[PBEsol+DMFT] CoPt₇ (I4/mmm): largest lasting magnetic moment of any d shell in the paramagnetic regime = 1.786 μ_B, maximum equal-time d-shell moment = 2.000 μ_B, quasiparticle mass enhancement 1/Z = 2.463
[HSE06] Ta₂Ge (I4/mmm), lattice parameters set to Ta₂Sn values: calculated electronic band gap = 0.0 eV; vs observed: unstrained Ta2Ge (phase not stated): band gap 0 eV (a metal, no gap)
[r2SCAN+rVV10] K₂MgCoH₆ (P3̄m1), under 7.5 GPa: average DOS within approximately ±0.2 eV of the Fermi level = 0.286 states/eV per atom
[N12] Hf₅SSe₄Te₅ (P3m1) (remark: doubtful: it includes the strain energy of another functional's geometry): formation energy = -1.0 eV atom⁻¹
[GW (G0W0@r2SCAN)] Mg₂Cd₈S₆TeSe₃ (Pm): calculated electronic band gap = 2.0 eV
[MS1] Ag₄SiGeS₆ (Cm), under 4 GPa: harmonic mean of the directional hole effective masses = 0.922 m0
[LDA] Au₂Cu₃NiBi₂ (Amm2) (remark: doubtful: it includes the strain energy of another functional's geometry): formation energy = 0.1 eV atom⁻¹
[HSE06] CrMnAs₂ (Pmn2₁), +1% equibiaxial strain in (100), other strain components zero (remark: doubtful: it relaxed to a cell whose proportions differ from the given one's by over 8%): magnetic moment per atom = 1.8 μ_B/atom
[r²SCAN] Hf₃Zr₆Ti₃Fe₂Se₄ (P31m), under 6 GPa: lattice constant a = 7.320 angstrom, unit cell dimension c = 6.822 angstrom, crystallographic density D_x = 8.677 g/cm^3, avg. NN distance r_NN = 2.638 angstrom, shortest bond length from Ti to its first coordination sphere = 2.755 angstrom, maximum first-shell bond length around titanium = 3.431 angstrom
[GGA-PBEsol] RhCoNi₂Al₄ (Amm2): V/N = 12 A^3/atom
[rev-vdW-DF2] C₆N₄ (P2₁/c), (010) in-plane biaxial strain of +1.6%: V/N = 15 A^3/atom
[SevenNet-l3i5+D3(BJ) (machine-learned potential)] HfGeSi₂O₈ (I4̄m2): softest optical mode frequency at q = 0 (negative if unstable) = -109.5 1/cm
[OFR2] VSi (Fm3̄m): V/N = 14 A^3/atom
[PET-OMat-S+D3(BJ) (machine-learned potential)] Ruddlesden–Popper Sr₃Ti₂O₇, -4.5% equibiaxial strain in (110), other strain components zero: energy difference ΔE with respect to the unstrained lattice = 66.66 meV per atom, direction-averaged in-plane stress σ_ip (positive for tension) = -20.55 GPa
[PET-MAD-S 1.6 (machine-learned potential)] Ir₄ZnGa₃ (P4/mmm): single-crystal elastic constant C44 = 97.59 GPa, Voigt-Reuss-Hill Poisson ratio ν_VRH = 0.298, longitudinal acoustic velocity (polycrystalline average) = 4.698 km/s, transverse sound velocity v_t of the polycrystalline aggregate = 2.519 km/s, Debye temperature Θ_D from the average sound velocity = 350.3 K
[PBEsol+DMFT] Mn₂FePtNi₂ (P3m1): largest lasting magnetic moment of any d shell in the paramagnetic regime = 3.643 μ_B, maximum equal-time d-shell moment = 3.784 μ_B
[TM] Ag₁₂In₃Bi (Im3̄m): average DOS within approximately ±0.4 eV of the Fermi level = 0.311 states/eV per atom
[WC] Ca₂MgO₃ (P3̄m1): harmonic mean of the directional hole effective masses = 0.883 m0
[PBEsol+DMFT] Ti2Cu3 (P4/nmm), +3.6% biaxial strain in the (001) plane, other dimensions held: largest lasting magnetic moment of any d shell in the paramagnetic regime = 0.374 μ_B, maximum equal-time d-shell moment = 1.707 μ_B, quasiparticle mass enhancement 1/Z = 1.409
[r²SCAN] Hf₂ZrTiO₈ (Pm), ε_[001] = +3%, uniaxial: electron effective mass m* = 1.50 m0
[GGA-PBEsol] Zr₃In₂ (R3̄m), under 2 GPa: V/N = 21 A^3/atom
[mBEEF] Pb4CdSe3Te2 (R-3m) (remark: doubtful: it includes the strain energy of another functional's geometry): formation energy = -0.5 eV atom⁻¹
[GGA-PBEsol] ScCr₂Ge₂ (I4/mmm), (001) in-plane biaxial strain of -1.5%: average DOS within approximately ±0.2 eV of the Fermi level = 0.529 states/eV per atom, maximum local spin moment = 1.768 μ_B, energy difference ΔE with respect to the unstrained lattice = 4.280 meV per atom, direction-averaged in-plane stress σ_ip (positive for tension) = -2.790 GPa
[GGA-PBEsol] Ba₂Ag₂ZnO₂Te₂ (I4/mmm): softest optical mode frequency at q = 0 (negative if unstable) = 48.50 1/cm